Computed values

With ωB97M-V/SMD//B3LYP-D4 with 12 explicit outer waters, we obtain for the loss of H⁺ from [Cu(C<sub>2</sub>H<sub>7</sub>NO)(H<sub>2</sub>O)]⁺ to give [Cu(C<sub>2</sub>H<sub>7</sub>NO)(OH)] in water (ligand, in any protonation state: ethanolamine) (remark: this method missed its lab check; the method's mean absolute error on like measurements is 1.6 log units) an ionisation constant pKa at 25 °C of 6.3 and a standard-state reaction Gibbs free energy (25 °C) of 35.7 kJ/mol.
Calculations on an ordered monolayer of the carboxylic acid C19H38O2 (R-COOH → RCOO* + ½ H2, R = octadecyl) on Cu(100) (clean surface) (3.94 molecules/nm², 1 per cell) with rev-vdW-DF2 (remark: this kind of calculation missed its lab check; such changes were mostly too negative) yield a ΔWF upon coating of -0.86 eV.
With r2SCAN, we obtain for Si-doped Σ3 (111)[1-10] symmetric tilt grain boundary in bcc W (solute replacing W at 2.0 Å from the GB plane, coverage of 1 atom per 0.70 nm²) (remark: this method missed its lab check) an impurity segregation energy with respect to the substitutional position in bulk W (negative = attractive) of -0.54 eV.
With r2SCAN, we obtain for a Zn atom (bonded to 4 O; 3.12 Å from the defect) at interstitial H (charge -1; as a hydroxyl; nearest metals Ga at 2.3 Å, Zn at 2.4 Å, Zn at 2.5 Å, Zn at 2.6 Å and Zn at 2.6 Å) in non-crystalline In–Ga–Zn oxide with [In]:[Ga]:[Zn] = 1:3:6 (remark: not checked against measurements; a learned potential made the glass; metals trap two of the electrons, and in HSE06 such forms are almost never as stable as charge +1; includes a lasting rearrangement of the glass; without the cell's charged background, about 0.2 eV higher per unit of positive charge; with the core hole its sign may differ) an initial-state Zn 1s core-level binding energy shift relative to the Zn average in the defect-free film of -0.34 eV and a Zn 1s binding energy shift without final-state effects, relative to the same atom in the absence of the defect of -0.22 eV.
Calculations on phosphorus in an interstitial position (P<sub>i</sub>) in zirconia (space group Pca2<sub>1</sub>) with DD-RSH-CAM (remark: a lower state may be missing; this method missed its lab check) yield a (3+/+) thermodynamic transition level above the valence band edge of 4.41 eV and a (3+/+) thermodynamic transition level below the conduction band edge of 2.06 eV.
With r2SCAN+rVV10, we obtain for the reaction O-H* + Ru(dmbd)(CO)3 → O-Ru(CO)3(dmbd·H)* (Ru(dmbd)(CO)3 = tricarbonyl(2,3-dimethylbutadiene)ruthenium) on amorphous MoO3 with 4.1 OH per nm² (a model of molybdenum's native oxide) (1.46 nm² cell) (remark: not checked against measurements; a structure isn't fully relaxed; one patch of a glass that a learned potential made) an adsorbed-product state energy with respect to the isolated reactants (with annealing of the surface) of -1.22 eV.
Calculations on the etch step (*Ge)(*Si)SiF2 + HF(g) → (*Si)SiF3 + *GeH (HF breaking the Si-Ge back bond; once the site has reacted with 1 HF) on Si0.5Ge0.5(100)-(2×1), with one H on each dimer atom (at a site where one Si atom starts bonded to F at 1.60, F at 1.60, Si at 2.35, Ge at 2.38 Å, 1.22 nm² cell) with transition-state theory on ωB97M-V//r2SCAN+rVV10 with a CCSD(T) cluster correction (remark: r2SCAN+rVV10 missed its lab check on barriers; one random arrangement of the alloy) yield a log10 of the reaction rate per free site (s⁻¹) from the gas at 1 Torr and 25 °C of -21.9, a log10 of the reaction rate per free site (s⁻¹) from the gas at 1 Torr and 250 °C of -11.2, a log10 of the reaction rate per free site (s⁻¹) from the gas at 1 Torr and 600 °C of -5.5 and a log10 of the rate coefficient in s⁻¹ for crossing the activation barrier from the adsorbed state, 25 °C of -14.6.
Calculations on an O atom (bonded to 1 Ga and 2 Zn; 3.61 Å from the defect) at an O vacancy holding two H (charge +2; as one H on metal and a hydroxyl; the missing O was bonded to 1 In, 1 Ga and 1 Zn; nearest metals Ga at 1.6 Å, Zn at 2.0 Å, Zn at 3.0 Å, In at 3.0 Å and In at 3.6 Å) in underdense amorphous InGaZnO<sub>4</sub> of density 5.24 g/cm³ with r2SCAN (remark: such values missed their lab check; a learned potential made the glass; the sign means little, as η is near 1) yield a ¹⁷O NMR quadrupolar coupling parameter C_Q of 4.59 MHz and an electric field gradient asymmetry parameter of 0.92.
With rev-vdW-DF2, we obtain for atomic Cl adsorbed on Si-terminated NiSi2(111) precovered with 3.3 (EtCp) per nm² (1.54 nm² cell) (remark: the layer rearranges into a lower form than its reference; the search may have missed a lower arrangement of the layer) a closest Cl(ads)–Si(surf) contact of 2.12 Å.
Calculations on Lu<sub>4</sub>Ni<sub>13</sub>C<sub>4</sub> (space group Cmmm) (r2SCAN-relaxed structure, c < a < b) with r2SCAN + spin-orbit coupling yield an a-axis ρ₀λ figure of merit in the constant-mean-free-path approximation of 25.1 ×10⁻¹⁶ Ω m², a ρλ along the b axis at constant λ of 24.8 ×10⁻¹⁶ Ω m², a ρλ along the c axis at constant λ of 28.8 ×10⁻¹⁶ Ω m² and a constant-mean-free-path ρλ (harmonic mean over the three principal axes) of 26.1 ×10⁻¹⁶ Ω m².
With harmonic transition-state theory on r2SCAN+rVV10//rev-vdW-DF2, we obtain for the reaction Hf(CH3NCH2)(N(CH3)2)* → Hf(N(CH3)2)* + CH3NCH2* on Hf/N-terminated HfN(100) (remark: the same calculation in rev-vdW-DF2 missed its lab check on barriers; the program warned about an electronic state; the saddle has no imaginary mode on a rigid slab) a log10 of the forward rate constant in s⁻¹ at 200 °C of -6.8, a log10 of the forward rate constant in s⁻¹ at 300 °C of -3.5, a log10 of the forward rate constant in s⁻¹ at 400 °C of -1.1 and a log10 of the reverse reaction rate per site in s⁻¹ at unit coverages and 300 °C of 7.3.
Calculations on Al on Si's site in ZrSiO4 (space group I41/amd) with HSE06 (remark: not checked against measurements) yield a zero-phonon transition energy for electron capture by the q = 0 defect of 5.83 eV, a Franck–Condon shift for electron capture at charge 0 of 1.39 eV, an average phonon energy ⟨ħω⟩ for electron trapping at a defect of charge 0 of 63 meV, a Huang–Rhys factor (lower bound) for electron capture in the 0 charge state of 22.1, a classical electron capture barrier for charge state 0 of 3.55 eV and a PL band maximum ħω_max for radiative capture of a CBM electron in charge state 0 of 4.44 eV.
With RPBE, we obtain for an Si2=N• dangling bond near the Si<sub>3</sub>N<sub>4</sub>/polar Al<sub>0.25</sub>Ga<sub>0.75</sub>N interfaces (2.4 Å into the amorphous Si3N4 from interface 2, the N face, (000-1), of Al0.25Ga0.75N against Si3N4, total charge 0, reaction: N• + H2 → N-H + H) (remark: one path at one site in one model; an end point may not be fully relaxed; not checked against measurements) an E<sub>IS</sub> relative to neutral DB + H<sub>2</sub>(g) of 0.77 eV, an energy of the transition state with respect to the neutral dangling bond plus free H<sub>2</sub> of 1.65 eV and a reaction energy at infinite separation of reactants and products of 0.73 eV.
With r2SCAN+rVV10, we obtain for the reaction Si-O + HF → Si-F + H-O of one molecule with one Si-O bond in bridged organosilica glass (SiCOH) with 25% CH<sub>2</sub> and 75% O bridges (simulated as Si<sub>32</sub>C<sub>16</sub>O<sub>48</sub>H<sub>32</sub>) (saddle-point configuration for one bond chosen for a low-lying TS, originally 1.63 Å long, with target Si attached to 3 O and 1 C and departing O to 2 Si at 138° relative to the bond) (remark: the glass is a bond-switching model; the highest of 2 saddles) a Bader charge on the attacked Si atom of 3.13 e, a Bader charge on the leaving O atom of -1.56 e, a Bader charge of the molecule-derived F of -0.81 e and a partial charge (Bader) on the transferred H of 0.68 e.
Calculations on Sc-doped wurtzite AlN with Sc on 33.3% of cation sites, confined to alternate (0001) planes (σ = 0, Al<sub>32</sub>Sc<sub>16</sub>N<sub>48</sub> cell, uniform +P → layered hexagonal → −P switching) with PBEsol yield a c-axis spontaneous polarization, half the polarization change on switching of 113.2 μC/cm2.
Calculations on CH3CH2CH2C adsorbed on Si-terminated ZrSi2(021) (axes c < a < b) with r2SCAN+rVV10//rev-vdW-DF2 (remark: the same calculation in rev-vdW-DF2 missed its lab check) yield a formation energy relative to CH<sub>4</sub>(g) and H<sub>2</sub>(g) of 2.86 eV.